Calculated properties

At the DD-RSH-CAM level, Br_O in Mg2SiO4 [Fd-3m] (sublattice concentration 1/32) (remark: doubtful) shows a calculated widest gap in the density of states around EF of 4.343 eV. Measurements on undoped Mg2SiO4 (forsterite, Pnma) find a band gap of 8.8 eV (298 K, approximate value).
According to DFT (r2SCAN), EuH2(001) surface [Pnma] (3.5 Å slab) (remark: doubtful: it includes the strain energy of another functional's geometry) has a surface formation energy of 0.79 J m⁻².
At the DFT (r2SCAN) level, Al_Si in CuInSiO4 [Imma] (sublattice concentration 1/6) shows a substitutional energy of -0.21 eV.
According to DFT (r2SCAN), IrCo2 [P-6m2] (remark: not the ground state; doubtful; without LO-TO splitting) has a maximum zone-center phonon frequency (no LO-TO splitting) of 277 cm⁻¹.
According to hybrid DFT (HSE06), Sc2PdCu(110) surface [P4/mmm] (6.9 Å slab) (remark: doubtful: it includes the strain energy of another functional's geometry) has a surface formation energy of 1.29 J m⁻².
According to hybrid DFT (HSE06), Mo5Ir4Ni(101) surface [P4/mmm] (10.8 Å slab) has a calculated energy gap of 0.00 eV.
According to r2SCAN+SOC, YSc2ZrSb2(100) surface [I4mm] (8.3 Å slab) has a density of electronic states g(E) within roughly 0.2 eV on either side of the Fermi level of 1.073 states/eV per atom.
According to RS-DDH, Ge substituting for Co in Cr2CoGaO6 [R3] (1 in 4) has a calculated widest gap in the density of states around EF of 1.937 eV, a calculated energy separation between the highest filled and lowest empty states of 0.093 eV, a total magnetization of the cell of 31 Bohr magnetons and a largest on-site spin moment of 2.539 Bohr magnetons.
At the DFT (PBEsol) level, Ni2Pd2Cu [Cmcm] shows an average distance d_avg from Ni to the 12 nearest atoms of 2.601 Å.
At the DFT (PBEsol) level, Ba3SrSb4H4 [P1] shows an E_f of -0.66 eV/atom.
According to PET-MAD-S 1.6 (machine-learned potential), Ta3Cd2 [I4/mmm] (remark: doubtful: it relaxed to a cell whose proportions differ from the given one's by over 8%) has a V/N of 19.1 Å3/atom.
At the MS-PBEl level, LaPtAl(001) surface [Pnma] (11.7 Å slab) shows an electron work function of 2.63 eV.
According to DFT (r2SCAN), CoPd2Ni5 [C2/m] has a unit cell dimension a of 5.567 Å, a b-axis length of 14.98 Å, a lattice parameter c of 2.571 Å, a mass density of 9.852 g cm⁻³, an avg. NN distance rNN of 2.466 Å and an average distance d_avg from Co to the 12 nearest atoms of 2.463 Å.
At the DFT (r2SCAN) level, the (010) surface of HfTa5Mn6 [Cmmm] (19.4 Å film) (remark: doubtful: it includes the strain energy of another functional's geometry) shows a surface formation energy of 2.83 J m⁻².
According to DFT (r2SCAN), Ge substituting for Sn in Ba2Au7Sn [P-4m2] (1 in 4) has a density of electronic states g(E) within roughly 0.4 eV on either side of the Fermi level of 0.327 states/eV per atom.
According to SevenNet-0 (machine-learned potential), SrCaHfBiO6 [Cm] has an E_f of -2.59 eV/atom.
According to hybrid DFT (HSE06), MgZnS2 [Pna21] has a unit cell dimension a of 6.797 Å, a b-axis length of 7.875 Å and a lattice parameter c of 6.376 Å.
According to DFT (r2SCAN), Au6Cu5(001) surface [Immm] (17.8 Å slab) has an avg. NN distance rNN of 2.624 Å, a film thickness t from the outermost nuclear positions of 16.50 Å and a minimum interatomic distance of 2.582 Å.
According to r2SCAN+SOC, Sc6WSb2(10-10) surface [P-62m] (6.5 Å slab) (remark: doubtful: it includes the strain energy of another functional's geometry) has a surface formation energy of 1.02 J m⁻².
At the SevenNet-l3i5 (machine-learned potential) level, LaIrSbO [P4/nmm] shows a GH of 21.81 GPa, a Young's modulus E in the Hill approximation of 59.69 GPa, an elastic constant C11 of 130.8 GPa, an elastic constant C12 of 89.79 GPa, an elastic constant C13 of 58.58 GPa and an elastic constant C33 of 70.59 GPa.
At the DFT (PBEsol) level, the (001) surface of Pt4In [Imma] (6.9 Å film) shows an electron work function of 4.78 eV.
According to DFT (r2SCAN), a neutral Si vacancy (site 3 of 3) in NbWSi3C5 [P3m1] (40-atom cell) has a density of electronic states g(E) within roughly 0.4 eV on either side of the Fermi level of 0.307 states/eV per atom.
According to hybrid DFT (HSE06), NaSrLaBr6 [P3] has a calculated widest gap in the density of states around EF of 5.165 eV and a calculated energy separation between the highest filled and lowest empty states of 5.165 eV.
At the DFT (PBEsol) level, vanadium on the Ti site (13-fold site) in Ti4Rh3Co [P4/mmm] (sublattice concentration 1/16) shows a density of electronic states g(E) within roughly 0.4 eV on either side of the Fermi level of 1.108 states/eV per atom, a degree of spin polarisation around EF of 8.74 % and a largest on-site spin moment of 1.033 Bohr magnetons.